Calculated properties

reaction Ti(CH3CH(CH3)O)4* → Ti(CH3CH(CH3)O)3(CH3C(CH3)O)* + H* on Si-terminated C54-TiSi2(111) precovered with 4.4 I per nm², surface cell area 1.82 nm² / harmonic transition-state theory on optB88-vdW//rev-vdW-DF2 (remark: the same calculation in rev-vdW-DF2 missed its lab check on clean surfaces' barriers; may be too fast, as any rise to the separated fragments isn't counted) / log10 of the forward rate constant in s⁻¹ (200 °C): -0.5 / log10 of the forward rate constant in s⁻¹ (300 °C): 1.6 / log10 of the forward rate constant in s⁻¹ (400 °C): 3.0 / log10 of the reaction probability per collision from the gas (300 °C, if the layer doesn't block it): -7.8
distorted, bare (100) slab of cubic TaN, surface Ta atom (bonded to H and 5 N; 0.6 Å below the adsorbate-free surface's top heavy atom; one of 3 alike) beside intact adsorbed Si2H6, coverage 0.65 × 10¹⁴ cm⁻² / PBEsol ΔSCF on r²SCAN+rVV10 geometries (remark: its lab check passed, but had no case like this; the thin slab distorts; the surface is metastable, as it has a lower form; the slab is probably too thin, so it may be 0.4 eV off; its calibration, in a metal, may not carry over; at best metastable, as a reacted form is lower) / core-level Ta 4f7/2 binding energy (from the Fermi level, calibrated to one measured line): 23.60 eV
amorphous In-Ga-Zn oxide (In:Ga:Zn = 1:1:2), O atom (bonded to 1 In, 1 Ga and 1 Zn; 2.69 Å from the defect) at interstitial H (charge +1; as a hydroxyl; nearest metals Zn at 2.5 Å, Zn at 2.5 Å, In at 2.7 Å, In at 2.7 Å and In at 2.7 Å) / LAK on r²SCAN geometries (remark: such values missed their lab check; a learned potential made the glass; includes a lasting rearrangement of the glass) / quadrupole coupling C_Q of ¹⁷O: 4.06 MHz
wurtzite ZnO in P63mc, vacancy of Zn next to interstitial H, net spin 2 μB at charge +1 and 1 μB at charge 0 / HISS (remark: such barriers missed their lab check, and real ones can be far lower) / Marcus capture barrier (electron capture at charge +1): 0.66 eV / classical capture barrier from the configuration-coordinate curves (hole capture at charge 0): 0.01 eV / Marcus capture barrier (hole capture at charge 0): 0.02 eV
WC in P-6m2, free-standing 0.71 nm thick (0001) film, 5 atomic layers, both faces W-terminated, with 6.8 O atoms/nm² adsorbed in an ordered layer on the top face, 300 K, current along [1-100] / r2SCAN meta-GGA (remark: not checked against measurements) / ballistic conductance per width: 4.00 G₀/nm / ballistic conductance per cross-sectional area: 0.436 ×10¹⁵ S/m² / ratio to the bulk's ballistic conductance per area: 1.65 / ratio to the bulk's conductivity (at the same constant relaxation time): 1.58 / ratio to the clean film's ballistic conductance (along the same crystal direction): 0.851
SiO2/Si3N4 interface, Si dangling bond (backed by three N) with Al in place of the Si (charge +2; 1.4 Å into the amorphous Si3N4 from the interface; nearest its centre are Al at 0.0 Å, N at 1.8 Å and N at 1.9 Å) in a stack / PBEsol on HSE06 geometries (remark: atoms' shifts narrowly missed their lab check; one small model of the interface; atoms move off their sites) / initial-state N 1s binding-energy shift caused by the defect (one atom 1.8 Å from the defect's centre): 0.45 eV / initial-state N 1s binding-energy shift caused by the defect (one atom 1.9 Å from the defect's centre): 2.63 eV / initial-state N 1s binding-energy shift caused by the defect (one atom 2.0 Å from the defect's centre, the lower in value of 2 sorts there): 2.74 eV / initial-state N 1s binding-energy shift caused by the defect (one atom 2.0 Å from the defect's centre, the higher in value of 2 sorts there): 3.86 eV / initial-state Si 2p binding-energy shift caused by the defect (one atom 2.7 Å from the defect's centre): 1.81 eV / initial-state N 1s binding-energy shift caused by the defect (one atom 2.9 Å from the defect's centre): 2.71 eV
lone Pt adatom on the H-terminated 4H-SiC(0001) surface, one H per top-layer Si / GGA-PBEsol (remark: the same calculation in r2SCAN+rVV10 missed its lab check on barriers; it has partly or wholly broken a bond of the surface) / hopping diffusion barrier in the easiest direction: 0.320 eV
gas-phase oxidative-addition pathway from Rh(CH2CHCH2)(CO) + H2S to RhH(CH2CHCH2)(SH)(CO) / CCSD(T)//ωB97X-D3(BJ) (remark: the same calculation in ωB97M-V missed its lab check on transition metals' reaction enthalpies) / reaction enthalpy at 298 K: -94.4 kJ/mol
interfacial O-vacancy–2H complex at the Al2O3/In0.5Ga0.5As(001) interface with As termination, interface 1 (upper In0.5Ga0.5As(001), As-terminated, against Al2O3) + 1.0 Å into a-Al2O3 / r2SCAN meta-GGA (remark: one site in one model; one charge is only metastable; the passivant doesn't stay bonded at the defect; includes a wider rearrangement of the stack; the same calculation in HSE06 missed its lab check) / transition level above valence band of In0.5Ga0.5As (+2/0): -1.07 eV
SiF3-SiF3 as a silicon cluster model, Si-Si bond oxidized by H2O2(aq), microsolvated by 3 additional H2O, c(etchant) = 1 mol/L, oxidation in multiple steps / ωB97M-V/SMD//B3LYP-D4 (remark: this method missed its lab check) / electronic energy of the seventh transition state relative to the separated reactants (2 Si-O bonds form, Si-Si breaks, O-O breaks and H transfer): -46.9 kJ/mol / electronic energy of the product complex relative to the separated reactants: -674.7 kJ/mol
atomic N adsorbed on Si-terminated NbSi2(10-12) precovered with 3.9 Cl per nm², 1.53 nm² cell / r²SCAN+rVV10//rev-vdW-DF2 (remark: the same calculation in rev-vdW-DF2 missed its lab check on clean surfaces) / formation energy (against NH3(g) and H2(g)): -0.49 eV
In-Ga-O in the amorphous phase (In:Ga at. ratio 1:5), Ga atom (bonded to 5 O; 3.34 Å from the defect) at an O vacancy holding one H (charge +1; as H on metal; the missing O was bonded to 3 Ga; nearest metals Ga at 1.9 Å, Ga at 2.1 Å, Ga at 2.4 Å, Ga at 3.4 Å and Ga at 3.6 Å) / HSE06 on r²SCAN geometries (remark: such values missed their lab check; a learned potential made the glass; includes a lasting rearrangement of the glass) / quadrupole coupling C_Q of ⁷¹Ga: 3.5 MHz
an extra Au atom in hydrogenated amorphous silicon carbonitride (SiCN:H) with 39% H, charge +3, Fermi level at mid-gap, mean over cells' lowest sites / r²SCAN+rVV10 on r²SCAN geometries (remark: not checked against measurements; the glass is a bond-switching model; charge or spin leaves the guest in some cells) / solution energy (against bulk Au): 7.24 eV / solution energy (against a free Au atom): 3.42 eV
α-aluminum(III) oxide in R-3c, Al-site Be, charge +1, spin 1, about C1 symmetry, nucleus: Al with 6 O at 1.83 to 1.99 Å, 1.87 Å from the atom with the most spin / PBEsol on HSE06 geometries / quadrupole coupling eQVzz/h of ²⁷Al: -2.47 MHz / net spin on the atom (in its Voronoi cell): -0.004 electrons
In-Ga-O in the amorphous phase (In:Ga at. ratio 2:1), H atom (neighbours Ga at 1.65 Å (which has 3 O), In at 2.11 Å (5 O); nearest O at 2.69 and 2.76 Å) at an O vacancy holding one H (charge +1; as H on metal; the missing O was bonded to 2 In and 1 Ga; nearest metals Ga at 1.9 Å, In at 2.1 Å, In at 2.7 Å, In at 3.3 Å and In at 3.5 Å) / r2SCAN meta-GGA (remark: such values missed their lab check, which had only other elements; a learned potential made the glass) / quadrupole coupling C_Q of ²H: 0.065 MHz / field-gradient asymmetry η: 0.18
monolayer SnSSe on monolayer SnS2, Se-Sn-S from the bottom, in the stacking halfway between AbC AcB and AbC BaC, site order bottom to top, uppercase = anion, coherently strained layers / HSE06-D3(BJ) on r²SCAN+rVV10 geometries (remark: not checked against measurements; sensitive to the layer spacing, which this method didn't relax) / energy relative to AbC AcB stacking: 26.01 meV per unit cell
OH-covered β-Ga2O3(010) (terminal hydroxyl density 5.8 nm⁻², bridging hydroxyl density 5.8 nm⁻²), O atom (in C4H10GaO3; bonded to 2 O; accepting an H bond from O) of the adsorbed product of the step O-GaEt2* + O3 → O-GaEt(CH2CH2-OOOH)* (earlier: GaEt3 binds at O-H and loses Et as C2H6), coverage 0.73 × 10¹⁴ cm⁻² / r²SCAN ΔSCF on r²SCAN+rVV10 geometries (remark: not checked against measurements; the product may have lower forms) / initial-state part of the O 1s shift (relative to O bonded to 2 O in gaseous O3): -4.64 eV
bare zinc-blende ZnS(110), Cl atom (bonded to Mo; one of 2 alike) of intact adsorbed MoO2Cl2, coverage 0.82 × 10¹⁴ cm⁻² / PBEsol ΔSCF on r²SCAN+rVV10 geometries (remark: its lab check passed, but had no case like this; less sure, as electrons probably drifted into a level that the hole pulls down) / core-level Cl 2p3/2 binding energy (from the vacuum level of the adsorbate-free surface, calibrated to one measured line): 204.27 eV
MgO in Fm-3m, interstitial O, net spin 1 μB at charge -1 and 0 μB at charge -2 / r2SCAN meta-GGA (remark: one charge is never the lowest (negative U); the carrier changes its orbital on the way; one vibration describes it poorly; such barriers missed their lab check, and real ones can be far lower) / classical capture barrier from the configuration-coordinate curves (electron capture at charge -1): 0.16 eV / Marcus capture barrier (electron capture at charge -1): 0.06 eV / Marcus capture barrier (hole capture at charge -2): 0.34 eV
hafnium zirconate (HfZrO4) in Pc, Al–H complex (Al_Zr–H_i), overall spin moment 1 μB when the defect charge is -1, 0 μB when it is -2, metastable arrangement when it is -2 / DD-r²SCAN + one-dimensional multiphonon theory with HSE06 coupling (remark: one charge is never the lowest (negative U); such values missed their lab check badly, and real capture can be far faster) / direct multiphonon capture cross-section at 300 K (electron capture at charge -1): 1.5e-17 cm²
gas-phase reaction MoOCl4 + Si(OH)(OSiH3)3 → MoO(OH)Cl3 + SiCl(OSiH3)3, second reactant: a molecular model of a lone silanol; surface modeled: silica / ωB97X-D3(BJ) / reaction entropy at 298 K and 1 bar: 8.8 J/(mol K)
As diffusion along the coincidence interface of Rh(111) with Al-terminated α-Al2O3(0001), matched at 3:1 surface cells, rotated by 30°, Al2O3 strained by -2.2% and -2.2% / GGA-PBEsol (remark: the same calculation in r2SCAN missed its lab check; an idealized interface; the cell's two interfaces act on each other across the thin layer) / energy of the substitutional As above the most stable state of As there: 0.00 eV / energy of the pair of substitutional As and a vacancy on Rh sites above the most stable state of As there: 0.18 eV
pristine Ru(0001) slab, band of the Mo-Cl stretch of Cl bonded to Mo (mixed with the Ru-O stretch of O bonded to Mo and Ru; one mode per cell) at the reacting site before the step MoO2Cl* → MoO2* + Cl* (earlier: MoO2Cl2 dissociates at its bond to Cl), cell area 1.0 nm² / GGA-PBEsol (remark: such values missed their lab check in r2SCAN+rVV10) / harmonic wavenumber: 408 cm-1
Al(Me-amd)(CH3)2 adsorbed on Al/Ru-terminated RuAl(110), Me-amd: N,N'-dimethylacetamidinate / detailed balance with unit sticking on optB88-vdW//rev-vdW-DF2 (remark: the same calculation in rev-vdW-DF2 missed its lab check on binding energies; some starts fell apart, so it may be short-lived) / log10 of the desorption rate constant in s⁻¹ (200 °C): -0.1 / log10 of the desorption rate constant in s⁻¹ (300 °C): 3.6 / log10 of the desorption rate constant in s⁻¹ (400 °C): 6.1
gallium diffusion along the coincidence-site-lattice interface between rhodium (111) and titanium-terminated TiN(111), 16:13 supercell match, relative rotation 13.9°, with the strain (-0.4% and -0.4%) applied to TiN / RPBE (remark: the same calculation in r2SCAN missed its lab check; an idealized interface; metastable, as the host can rebuild around the defect) / migration barrier of the pair of substitutional Ga and a vacancy on Rh sites (along [-101]): 1.59 eV / migration barrier of the pair of substitutional Ga and a vacancy on Rh sites (along [1-21]): 1.59 eV
pristine tungsten (100) surface, one impact of a neutral 25 eV He atom, perpendicular impact on a slab at 0 K, lateral offsets of 1.45 and 1.70 Å from two uppermost W atoms, depth positive below the highest host atom and negative above / r²SCAN molecular dynamics (remark: one trajectory, not a mean) / kinetic energy of the slab (at 168.7 fs): 4.42 eV
β-Si3N4(0001) with 6.0 F and 6.0 NH per nm², etch step (*N)SiF3 + CH3F(g) → *N(CH3) + SiF4(g) (CH3F breaking the last Si-N back bond; once the site has reacted with 2 HF), 1.50 nm² cell / HSE06-D3(BJ)//r²SCAN+rVV10 (remark: r2SCAN+rVV10 missed its lab check on barriers) / activation barrier (from the adsorbed state): 3.44 eV / transition-state energy (relative to the separated reactants): 3.09 eV / reverse barrier (from the adsorbed products): 4.13 eV / overall barrier (largest rise from any state to a later one, desorption included): 3.44 eV
ferroelectric orthorhombic zirconium(IV) oxide, interstitial Cl atom / r²SCAN with HSE06 band edges (remark: a lower state may be missing; a charge may not be stable; the carriers may be the host's own; the host's gap may be too narrow; the carriers probably lie mostly on the host's atoms) / transition level above valence band (-3/-4): 5.26 eV / transition level below conduction band (-3/-4): 0.24 eV
ligand redistribution TiH3F(g) + SiH4(g) → TiH4(g) + SiH3F(g) / CCSD(T)//ωB97X-D3(BJ) (remark: not checked against measurements; the saddle lies below the separated products; its basis overbinds saddles with such heavy atoms, so the barrier is probably too low) / activation enthalpy at 298 K (from separated reactants, singlet path): 87.8 kJ/mol
GaP in F-43m, (111) surface, 18.9 Å slab, with a stepped cut in a cell of 7.71 × 7.71 Å at 60°, on one of the slab's two faces, for the Ga atom 1.60 Å below the outermost atom / r2SCAN meta-GGA (remark: may depend on the slab's thickness) / Bader charge: 0.93 e / shortest Ga-P distance: 2.39 Å
zinc-blende AlAs in F-43m, Zn on Al's site, in its lowest form at each charge / HSE06 hybrid DFT (remark: not checked against measurements) / relaxation volume (charge 0): 0.9 Å³ / slope of the formation energy with tensile biaxial strain in the (001) plane (charge 0): -5 meV/% / slope of the formation energy with tensile strain under uniaxial stress along [110] (charge 0, minimum over orientations): -24 meV/% / slope of the formation energy with tensile strain under uniaxial stress along [110] (charge 0, maximum over orientations): 19 meV/%
A-lanthanum sesquioxide, La-site Ir / HSE06 hybrid DFT (remark: spin-orbit coupling matters here, and is left out; less sure for a partly filled d or f shell; r2SCAN misplaces the host's 4f levels; the host's gap may be too narrow) / transition level above valence band (+3/+2): 1.51 eV / transition level below conduction band (+3/+2): 3.72 eV / transition level above valence band (0/-1): 2.70 eV / transition level below conduction band (0/-1): 2.54 eV / transition level above valence band (-1/-2): 3.15 eV / transition level below conduction band (-1/-2): 2.09 eV